Simulation summary

## cubic SrVO3
DFT (PBEsol) results
near-Fermi-level density of states (DOS, window half-width ≈ 0.2 eV): 0.311 states/eV per atom
largest single-site spin moment (m_max): 0.000 μB

## Rb4Pd3Ni3S8 in C2, monoclinic, +2% (001) biaxial strain
r2SCAN+rVV10 results
remark: doubtful
hole effective mass (harmonic mean over directions): 2.542 m_0

## CsAuF2 in R-3m
DFT-LDA results
remark: doubtful: it relaxed to a cell whose proportions differ from the given one's by over 8%
ΔE_f: -1.50 eV atom⁻¹

## Sr2AlSbO6 in Fm-3m, +0.75% uniaxial strain along [110]
LAK results
E_strain: 0.538 meV atom⁻¹
applied uniaxial stress (σ > 0 for tension): 2.199 GPa